{"formula": "L21 TiFe2Sn", "xc": "DFT (LDA)", "density of states within about 0.2 eV of the Fermi level [states/eV per atom]": 0.261, "mean Fermi velocity [10⁵ m/s]": 1.661, "shear modulus (Hill average) [GPa]": 119.1, "Young's modulus (Hill average) [GPa]": 303.1, "elastic constant C11 [GPa]": 382.0, "elastic constant C12 [GPa]": 142.4}
{"formula": "Ru4CoAl5", "sg": "P4/mmm", "case": "on the lattice of Cu4CoAl5", "xc": "DFT (PBEsol)", "density of states within about 0.2 eV of the Fermi level [states/eV per atom]": 0.679}
{"formula": "rhombohedral Fe4CoSi2", "sg": "R-3m, no. 166", "xc": "BEEF-vdW", "density of states within about 0.2 eV of the Fermi level [states/eV per atom]": 0.470, "spin polarisation near the Fermi level [%]": 5.04, "largest spin moment on one atom [μB]": 2.291}
{"formula": "tetragonal Ti6In2N", "sg": "P4/mmm, no. 123", "xc": "DFT (r2SCAN)", "density of states within about 0.2 eV of the Fermi level [states/eV per atom]": 1.124}
{"formula": "hexagonal HfNi6Zn", "sg": "P-6m2, no. 187", "xc": "DFT (PBEsol)", "density of states within about 0.2 eV of the Fermi level [states/eV per atom]": 1.127, "spin polarisation near the Fermi level [%]": -14.56, "largest spin moment on one atom [μB]": 0.073}
{"formula": "Ti5Mo", "sg": "P-3m1", "case": "on the lattice of V5Mo", "xc": "MS0", "density of states within about 0.2 eV of the Fermi level [states/eV per atom]": 1.222}
{"formula": "Mn4NiC2As", "sg": "P-6m2", "xc": "DFT (PBEsol)", "density of states within about 0.2 eV of the Fermi level [states/eV per atom]": 0.732, "spin polarisation near the Fermi level [%]": -10.33, "shear modulus (Hill average) [GPa]": 82.21, "Young's modulus (Hill average) [GPa]": 213.5, "elastic constant C11 [GPa]": 272.0, "elastic constant C12 [GPa]": 90.03}
{"formula": "trigonal Mo3CoNi2Si3", "sg": "P3m1, no. 156", "case": "constrained to the Nb3CoNi2Si3 lattice", "xc": "DFT (PBEsol)", "remark": "doubtful", "density of states within about 0.2 eV of the Fermi level [states/eV per atom]": 0.683}
{"formula": "monoclinic Co3PdGe4", "sg": "C2/m, no. 12", "xc": "BEEF-vdW", "density of states within about 0.2 eV of the Fermi level [states/eV per atom]": 0.644}
{"formula": "hexagonal W4Ni3", "sg": "P6/mmm, no. 191", "xc": "r2SCAN+rVV10", "density of states within about 0.2 eV of the Fermi level [states/eV per atom]": 1.097}
{"formula": "monoclinic ZrSnSSe3", "sg": "Cm, no. 8", "case": "(100) plane strained biaxially by +1.6%, remaining dimensions unchanged", "xc": "rVV10", "density of states within about 0.2 eV of the Fermi level [states/eV per atom]": 0.296, "energy relative to the unstrained cell [meV/atom]": 4.606, "mean in-plane stress, positive in tension [GPa]": 1.690}
{"formula": "rhombohedral Sc4FeZnAlGa", "sg": "R3m, no. 160", "xc": "rev-vdW-DF2", "density of states within about 0.2 eV of the Fermi level [states/eV per atom]": 0.554}
{"formula": "orthorhombic Ta5Mn", "sg": "Cmmm, no. 65", "case": "(001) plane strained biaxially by -4.5%, remaining dimensions unchanged", "xc": "optB88-vdW", "density of states within about 0.2 eV of the Fermi level [states/eV per atom]": 0.896}
{"formula": "hexagonal TaNbC2", "sg": "P-6m2, no. 187", "case": "under 5 GPa", "xc": "WC", "density of states within about 0.2 eV of the Fermi level [states/eV per atom]": 0.399, "mean Fermi velocity [10⁵ m/s]": 4.449}
{"formula": "hexagonal W3N", "sg": "P6322, no. 182", "case": "under 12 GPa", "xc": "DFT (PBEsol)", "density of states within about 0.2 eV of the Fermi level [states/eV per atom]": 0.515}
{"formula": "trigonal Fe3Pt2Ni5", "sg": "P3m1, no. 156", "xc": "DFT (r2SCAN)", "density of states within about 0.2 eV of the Fermi level [states/eV per atom]": 0.995, "spin polarisation near the Fermi level [%]": -70.14, "largest spin moment on one atom [μB]": 2.910}
{"formula": "orthorhombic CsMg2Cu2As3", "sg": "Pmmm, no. 47", "case": "under 1.5 GPa", "xc": "DFT (PBEsol)", "density of states within about 0.2 eV of the Fermi level [states/eV per atom]": 0.429}
{"formula": "Hf2CAs", "sg": "P63/mmc", "case": "on the lattice of Hf2CSb", "xc": "optPBE-vdW", "density of states within about 0.2 eV of the Fermi level [states/eV per atom]": 0.580}
{"formula": "MnMoFe2As4", "sg": "Pm", "xc": "hybrid DFT (HSE06)", "density of states within about 0.2 eV of the Fermi level [states/eV per atom]": 0.240, "spin polarisation near the Fermi level [%]": 47.30, "largest spin moment on one atom [μB]": 4.048}
{"formula": "tetragonal Mg2ZnAl", "sg": "P4mm, no. 99", "xc": "hybrid DFT (HSE06)", "density of states within about 0.2 eV of the Fermi level [states/eV per atom]": 0.275, "mean Fermi velocity [10⁵ m/s]": 12.42}
{"formula": "cubic MoSi", "sg": "P213, no. 198", "xc": "revTPSS", "density of states within about 0.2 eV of the Fermi level [states/eV per atom]": 0.666}
{"formula": "monoclinic HgPbZn2Te4", "sg": "C2/m, no. 12", "xc": "DFT (LDA)", "density of states within about 0.2 eV of the Fermi level [states/eV per atom]": 0.336}
{"formula": "YSnGe", "sg": "P63/mmc", "xc": "DFT (LDA)", "remark": "doubtful", "density of states within about 0.2 eV of the Fermi level [states/eV per atom]": 0.509}
{"formula": "hexagonal LaCuGe", "sg": "P-6m2, no. 187", "case": "(0001) biaxial strain, ε = +0.75%", "xc": "DFT (r2SCAN)", "density of states within about 0.2 eV of the Fermi level [states/eV per atom]": 0.513, "mean Fermi velocity [10⁵ m/s]": 2.539, "energy relative to the unstrained cell [meV/atom]": 1.494, "mean in-plane stress, positive in tension [GPa]": 1.475}